Computed values

1. HfLi₂I₆ (No. 148): r2SCAN+D3(BJ) V/N 34.0 A^3/atom
2. VAlO₄ (No. 13): PBEsol V/N 9.1 A^3/atom